Simulation summary

Formula & Symmetry & Case & experimental value & Method & Remark & Result \\
\hline
indium & - & (001)-oriented film, approximately 13 Å thick, with Ti on the outermost In sites & - & PBE & - & spin polarization around the Fermi energy 17.70 %; largest atomic spin magnetic moment 0.933 μB \\
Mg4ZnO5 & I4/m & (110) surface, 18.9 Å film & - & PBE & - & ionization energy 4.73 eV \\
Hf$_2$IrAgSn$_2$ & R3m & neutral hafnium self-interstitial, periodic cell with 24 atoms & - & SCAN & doubtful & total magnetization of the cell 2 μB \\
carbon & - & substitutional fluorine dopant in a sheet, site fraction 1/32 & - & HSE06+D3(BJ) & - & calculated E$_{LUMO}$ − E$_{HOMO}$ 0.000 eV \\
rutile SnO2 & P42/mnm & (101) surface, 10.8 Å film & - & PBE & - & average nearest-neighbour interatomic distance 2.050 Å; distance between the top and bottom atomic planes of the slab 9.790 Å; shortest interatomic contact 1.996 Å \\
Ga$_2$Al$_2$P$_3$As(010) surface & Cm & 5.9 Å slab & - & PBE & - & average nearest-neighbour interatomic distance 2.365 Å; distance between the top and bottom atomic planes of the slab 4.489 Å; shortest interatomic contact 2.316 Å \\
YCl & R-3m & sheet, 2 layers & - & LDA (VWN)+SOC & - & density of states N(E) averaged over approximately E$_F$ ± 0.2 eV 1.736 states/eV per atom \\
CdZnTe$_2$ & - & (11$\bar{2}$0)-oriented film, around 9 Å thick, {110} surface in the parent cubic setting & - & PBE & - & calculated energy gap 1.64 eV \\
In$_2$GaAl$_2$N$_5$ & R3m & neutral antisite indium on the aluminum sublattice (site 1 of 2), periodic cell with 30 atoms & - & HSE06@PBE & - & calculated largest spacing between adjacent energy levels near the Fermi level 1.744 eV; calculated E$_{LUMO}$ − E$_{HOMO}$ 1.744 eV \\
InSb$_3$Se$_3$Te$_3$ & - & freestanding sheet & - & HSE06@PBE & doubtful & CBM depth below vacuum 4.58 eV \\
CrOCl & Pmmn & sheet, 2 layers & - & LDA+U & - & largest atomic spin magnetic moment 2.913 μB \\
HfWCN & P3m1 & neutral nitrogen-site vacancy, periodic cell with 36 atoms & - & PBE & - & density of states N(E) averaged over approximately E$_F$ ± 0.4 eV 0.405 states/eV per atom \\
SnGe4 & C2/m & neutral H interstitial, 30-atom cell, Ge-rich & - & r2SCAN & - & formation energy 1.55 eV \\
TaNb$_2$CN$_2$(010) surface & Immm & 8.8 Å slab & - & r²SCAN+rVV10 & - & density of states N(E) averaged over approximately E$_F$ ± 0.2 eV 0.436 states/eV per atom \\
Mg6Te5Se & P31m & - & - & PBEsol & - & longitudinal sound velocity v$_l$ (polycrystalline) 3.794 km/s; transverse elastic wave velocity in the polycrystal 1.766 km/s; Debye temperature from elastic constants 186.3 K \\
GeSnSSe & R3m & - & - & HSE06@PBE & - & calculated smallest valence-to-conduction band gap at the same k-point 0.504 eV \\
CdI2-type ferrous bromide & P$\bar{3}$m1 & freestanding sheet, 2-layer slab & - & LDA & - & workfunction 5.13 eV \\
IrPtGeSi & Pmc21 & (010) surface, 6.1 Å film & - & r²SCAN+SOC & - & calculated energy gap 0.00 eV \\
beta-magnesium dichloride & P$\bar{3}$m1 & - & MgCl2 (R-3m): band gap = 9.2 eV & HSE06@PBE & - & calculated energy gap 6.92 eV \\
tetragonal NbHfZr$_{2}$O$_{8}$ & I-42m, tetragonal & - & - & rSCAN & doubtful & density of states N(E) averaged over approximately E$_F$ ± 0.4 eV 0.327 states/eV per atom \\
rock-salt InN & Fm-3m & S substituting for N, 1 in 16 & - & PBEsol & - & lattice parameter along the a axis 4.714 Å; average distance from the impurity site to the 6 nearest atoms 2.520 Å; atomic volume change ΔΩ/Ω$_0$ 4.408 % \\
Ga$_5$PAs$_4$(11$\bar{2}$0) surface & R3m & 8.1 Å slab & - & PBE & - & average nearest-neighbour interatomic distance 2.435 Å; distance between the top and bottom atomic planes of the slab 6.646 Å; shortest interatomic contact 2.348 Å \\
InGa$_4$P$_5$ & Cm & neutral gallium-site vacancy (site 3 of 4), periodic cell with 30 atoms & - & vdW-DF-C09 & - & largest atomic spin magnetic moment 0.237 μB \\
epsilon-dititanium nitride & P4$_2$/mnm & - & - & LDA & - & density of states N(E) averaged over approximately E$_F$ ± 0.2 eV 0.493 states/eV per atom \\